{"compound": "amorphous In-Ga oxide (In:Ga = 2:1)", "system": "O atom (bonded to 2 In and 2 Ga; 3.70 Å from the defect) at interstitial H (charge +1; as a hydroxyl; nearest metals Ga at 2.4 Å, In at 2.7 Å, Ga at 2.8 Å, Ga at 3.0 Å and In at 3.2 Å)", "method": "r²SCAN", "remark": "such values missed their lab check; a learned potential made the glass", "C_Q (e²qQ/h) of ¹⁷O [MHz]": -1.96, "EFG tensor asymmetry": 0.74}
{"compound": "low-density non-crystalline InGaZnO4 (mass density 5.53 g/cm³)", "system": "O atom (bonded to 1 In, 1 Ga and 1 Zn; to 1 In, 1 Ga and 2 Zn without the defect; 2.70 Å from the defect) at an O vacancy (charge +2; the missing O was bonded to 3 In and 1 Ga; nearest metals Ga at 2.1 Å, In at 2.4 Å, In at 2.4 Å, In at 2.6 Å and In at 3.1 Å)", "method": "LAK on r²SCAN geometries", "remark": "such values missed their lab check; a learned potential made the glass", "C_Q (e²qQ/h) of ¹⁷O [MHz]": 2.83}
{"compound": "amorphous 2:3:1 indium-gallium-zinc oxide", "system": "O atom (neighbours Ga at 1.95 Å (which has 4 O), In at 2.22 Å (5 O), In at 2.25 Å (6 O), In at 2.47 Å (5 O); 3.87 Å from the defect) at interstitial H (charge -1; as H on metal; nearest metals Ga at 1.5 Å, Ga at 1.9 Å, Ga at 3.1 Å, Ga at 3.6 Å and In at 3.8 Å)", "method": "HSE06 on r²SCAN geometries", "remark": "such values missed their lab check; a learned potential made the glass; usually not the lowest form at this charge; includes a lasting rearrangement of the glass", "C_Q (e²qQ/h) of ¹⁷O [MHz]": 2.67, "EFG tensor asymmetry": 0.53}
{"compound": "amorphous 1:1:2 indium-gallium-zinc oxide", "system": "O atom (bonded to 2 In, 1 Ga and 1 Zn; 3.17 Å from the defect) at an O vacancy holding one H (charge +1; as H on metal; the missing O was bonded to 2 In and 2 Zn; nearest metals In at 1.9 Å, Zn at 2.5 Å, In at 2.6 Å, Zn at 3.0 Å and Zn at 3.4 Å)", "method": "r²SCAN", "remark": "such values missed their lab check; a learned potential made the glass", "C_Q (e²qQ/h) of ¹⁷O [MHz]": 4.07, "EFG tensor asymmetry": 0.14}
{"compound": "a-InGaO (In:Ga = 1:1)", "system": "O atom (bonded to 2 In and 1 Ga at 1.87 to 2.21 Å), defect-free, quenched sample 1", "method": "LAK on r²SCAN geometries", "remark": "such values missed their lab check; a learned potential made the glass", "C_Q (e²qQ/h) of ¹⁷O [MHz]": 3.61}
{"compound": "a-InZnO (In:Zn = 2:1)", "system": "O atom (of a hydroxyl; neighbours Zn at 2.06 Å (which has 4 O), In at 2.23 Å (6 O), In at 2.31 Å (6 O); H at 0.980 Å; 0.98 Å from the defect) at interstitial H (charge +1; as a hydroxyl; nearest metals In at 2.6 Å, Zn at 2.6 Å, In at 2.7 Å, In at 3.1 Å and In at 3.2 Å)", "method": "LAK on r²SCAN geometries", "remark": "such values missed their lab check; a learned potential made the glass; includes a lasting rearrangement of the glass", "C_Q (e²qQ/h) of ¹⁷O [MHz]": -5.85, "EFG tensor asymmetry": 0.12}
{"compound": "amorphous 1:1:4 indium-gallium-zinc oxide", "system": "O atom (bonded to 1 Ga and 3 Zn; 3.94 Å from the defect) at interstitial H (charge -1; as H on metal; nearest metals Zn at 1.6 Å, Zn at 1.9 Å, Zn at 2.6 Å, Zn at 2.8 Å and Zn at 2.9 Å)", "method": "r²SCAN", "remark": "such values missed their lab check; a learned potential made the glass; usually not the lowest form at this charge; includes a lasting rearrangement of the glass", "C_Q (e²qQ/h) of ¹⁷O [MHz]": 2.45, "EFG tensor asymmetry": 0.80}
{"compound": "amorphous 1:3:6 indium-gallium-zinc oxide", "system": "O atom (bonded to 2 In and 2 Zn; 3.22 Å from the defect) at an O vacancy holding one H (charge -1; as H on metal; the missing O was bonded to 2 In, 1 Ga and 1 Zn; nearest metals In at 2.0 Å, Zn at 2.0 Å, Ga at 2.5 Å, In at 2.6 Å and Zn at 3.1 Å)", "method": "r²SCAN", "remark": "such values missed their lab check; a learned potential made the glass; the structure isn't a minimum in HSE06; metals trap two of the electrons, and in HSE06 such forms are almost never as stable as charge +1; includes a lasting rearrangement of the glass", "C_Q (e²qQ/h) of ¹⁷O [MHz]": -0.70, "EFG tensor asymmetry": 0.52}
{"compound": "amorphous In-Zn oxide (In:Zn = 1:1)", "system": "O atom (bonded to 3 In and 1 Zn; 2.72 Å from the defect) at interstitial H (charge +1; as a hydroxyl; nearest metals In at 2.3 Å, Zn at 2.5 Å, In at 2.6 Å, In at 2.6 Å and In at 2.9 Å)", "method": "HSE06 on r²SCAN geometries", "remark": "such values missed their lab check; a learned potential made the glass", "C_Q (e²qQ/h) of ¹⁷O [MHz]": 1.59}
{"compound": "a-InGaO (In:Ga = 3:1)", "system": "O atom (of a hydroxyl; neighbours Ga at 1.91 Å (which has 4 O), In at 2.22 Å (6 O), In at 2.27 Å (6 O); H at 0.994 Å; 0.99 Å from the defect) at interstitial H (charge +1; as a hydroxyl; nearest metals Ga at 2.3 Å, In at 2.6 Å, In at 2.8 Å, In at 3.0 Å and In at 3.0 Å)", "method": "LAK on r²SCAN geometries", "remark": "such values missed their lab check; a learned potential made the glass", "C_Q (e²qQ/h) of ¹⁷O [MHz]": -5.19, "EFG tensor asymmetry": 0.31}
{"compound": "amorphous 1:4:1 indium-gallium-zinc oxide", "system": "O atom (bonded to 1 In, 2 Ga and 1 Zn; 3.00 Å from the defect) at an O vacancy (charge 0; the missing O was bonded to 1 In and 2 Ga; nearest metals Ga at 1.6 Å, Ga at 1.7 Å, In at 2.0 Å, Ga at 3.0 Å and Ga at 3.3 Å)", "method": "r²SCAN", "remark": "such values missed their lab check; a learned potential made the glass", "C_Q (e²qQ/h) of ¹⁷O [MHz]": -3.27, "EFG tensor asymmetry": 0.69}
{"compound": "amorphous In-Ga-Zn oxide (In:Ga:Zn = 3:2:1)", "system": "O atom (bonded to 2 Ga and 1 Zn; 3.99 Å from the defect) at an O vacancy (charge 0; the missing O was bonded to 2 In and 2 Ga; nearest metals In at 1.9 Å, Ga at 2.2 Å, In at 2.3 Å, Ga at 2.4 Å and In at 2.9 Å)", "method": "HSE06 on r²SCAN geometries", "remark": "such values missed their lab check; a learned potential made the glass; the sign means little, as η is near 1", "C_Q (e²qQ/h) of ¹⁷O [MHz]": -4.22}
{"compound": "amorphous In-Ga-Zn oxide (In:Ga:Zn = 1:2:1)", "system": "O atom (bonded to 1 In, 1 Ga and 2 Zn; 3.16 Å from the defect) at an O vacancy (charge 0; the missing O was bonded to 1 In, 2 Ga and 1 Zn; nearest metals Ga at 1.6 Å, In at 1.6 Å, Zn at 1.9 Å, Ga at 3.2 Å and Ga at 3.2 Å)", "method": "LAK on r²SCAN geometries", "remark": "such values missed their lab check; a learned potential made the glass; includes a lasting rearrangement of the glass", "C_Q (e²qQ/h) of ¹⁷O [MHz]": 1.90}
{"compound": "amorphous 3:1:1 indium-gallium-zinc oxide", "system": "O atom (of a hydroxyl; neighbours In at 2.12 Å (which has 5 O), In at 2.31 Å (6 O); H at 0.979 Å; 0.98 Å from the defect) at interstitial H (charge +1; as a hydroxyl; nearest metals In at 2.5 Å, Ga at 2.6 Å, In at 2.7 Å, In at 2.7 Å and In at 2.8 Å)", "method": "HSE06 on r²SCAN geometries", "remark": "such values missed their lab check; a learned potential made the glass", "C_Q (e²qQ/h) of ¹⁷O [MHz]": -5.37, "EFG tensor asymmetry": 0.47}
{"compound": "amorphous 1:3:2 indium-gallium-zinc oxide", "system": "O atom (bonded to 1 In, 1 Ga and 1 Zn at 1.82 to 2.05 Å), defect-free, quenched sample 3", "method": "HSE06 on r²SCAN geometries", "remark": "such values missed their lab check; a learned potential made the glass", "C_Q (e²qQ/h) of ¹⁷O [MHz]": 4.81}
{"compound": "amorphous 2:2:1 indium-gallium-zinc oxide", "system": "O atom (bonded to 2 In, 1 Ga and 1 Zn; to 1 In, 1 Ga and 1 Zn without the defect; 3.49 Å from the defect) at interstitial H (charge +1; as a hydroxyl; nearest metals Zn at 2.5 Å, Zn at 2.7 Å, Ga at 2.8 Å, In at 2.8 Å and In at 2.9 Å)", "method": "LAK on r²SCAN geometries", "remark": "such values missed their lab check; a learned potential made the glass", "C_Q (e²qQ/h) of ¹⁷O [MHz]": -2.76}
{"compound": "amorphous 4:1:1 indium-gallium-zinc oxide", "system": "O atom (bonded to 2 In and 1 Ga at 1.90 to 2.07 Å), defect-free, quenched sample 3", "method": "HSE06 on r²SCAN geometries", "remark": "such values missed their lab check; a learned potential made the glass", "C_Q (e²qQ/h) of ¹⁷O [MHz]": 5.19}
{"compound": "In2O3 in the amorphous state", "system": "O atom (bonded to 4 In; to 3 In without the defect; 3.46 Å from the defect) at an O vacancy (charge +2; the missing O was bonded to 4 In; nearest metals In at 2.1 Å, In at 2.2 Å, In at 2.3 Å, In at 2.7 Å and In at 3.5 Å)", "method": "LAK on r²SCAN geometries", "remark": "such values missed their lab check; a learned potential made the glass; the structure isn't a minimum in HSE06; includes a lasting rearrangement of the glass; the sign means little, as η is near 1", "C_Q (e²qQ/h) of ¹⁷O [MHz]": -2.06}
{"compound": "Ga2O3 in the amorphous state", "system": "O atom (bonded to 3 Ga; 3.15 Å from the defect) at an O vacancy (charge 0; the missing O was bonded to 3 Ga; nearest metals Ga at 1.7 Å, Ga at 1.9 Å, Ga at 3.1 Å, Ga at 3.2 Å and Ga at 3.7 Å)", "method": "LAK on r²SCAN geometries", "remark": "such values missed their lab check; a learned potential made the glass; includes a lasting rearrangement of the glass", "C_Q (e²qQ/h) of ¹⁷O [MHz]": 6.10}
{"compound": "amorphous 2:1:1 indium-gallium-zinc oxide", "system": "O atom (bonded to 2 In and 1 Zn; 2.91 Å from the defect) at an O vacancy (charge 0; the missing O was bonded to 2 In and 2 Zn; nearest metals In at 1.3 Å, In at 1.8 Å, Zn at 2.3 Å, Zn at 2.7 Å and Ga at 3.5 Å)", "method": "r²SCAN", "remark": "such values missed their lab check; a learned potential made the glass; includes a lasting rearrangement of the glass", "C_Q (e²qQ/h) of ¹⁷O [MHz]": 3.65, "EFG tensor asymmetry": 0.58}
{"compound": "amorphous 10:1:1 indium-gallium-zinc oxide", "system": "O atom (bonded to 4 In; 3.92 Å from the defect) at interstitial H (charge -1; as a hydroxyl; nearest metals In at 2.4 Å, In at 2.5 Å, In at 2.6 Å, In at 2.7 Å and In at 2.9 Å)", "method": "HSE06 on r²SCAN geometries", "remark": "such values missed their lab check; a learned potential made the glass; the structure isn't a minimum in HSE06; it may ionize in a larger cell; metals trap two of the electrons, and in HSE06 such forms are almost never as stable as charge +1; includes a lasting rearrangement of the glass", "C_Q (e²qQ/h) of ¹⁷O [MHz]": 1.21}
{"compound": "amorphous 5:1:6 indium-gallium-zinc oxide", "system": "O atom (bonded to 1 In and 3 Zn; 3.02 Å from the defect) at an O vacancy (charge 0; the missing O was bonded to 1 In, 1 Ga and 2 Zn; nearest metals Ga at 1.5 Å, In at 2.0 Å, Zn at 2.1 Å, Zn at 2.8 Å and Zn at 2.9 Å)", "method": "r²SCAN", "remark": "such values missed their lab check; a learned potential made the glass", "C_Q (e²qQ/h) of ¹⁷O [MHz]": 1.42, "EFG tensor asymmetry": 0.82}
{"compound": "amorphous 5:1:3 indium-gallium-zinc oxide", "system": "O atom (bonded to 1 In, 1 Ga and 1 Zn at 1.83 to 2.12 Å), defect-free, quenched sample 2", "method": "LAK on r²SCAN geometries", "remark": "such values missed their lab check; a learned potential made the glass", "C_Q (e²qQ/h) of ¹⁷O [MHz]": 4.20}
{"compound": "amorphous In-Zn oxide (In:Zn = 1:3)", "system": "O atom (bonded to 3 In and 1 Zn; to 3 In and 2 Zn without the defect; 2.68 Å from the defect) at an O vacancy holding two H (charge 0; as two H on metals; the missing O was bonded to 3 In and 1 Zn; nearest metals In at 2.1 Å, Zn at 2.1 Å, In at 2.2 Å, In at 2.6 Å and Zn at 2.9 Å)", "method": "r²SCAN", "remark": "such values missed their lab check; a learned potential made the glass", "C_Q (e²qQ/h) of ¹⁷O [MHz]": 5.15, "EFG tensor asymmetry": 0.47}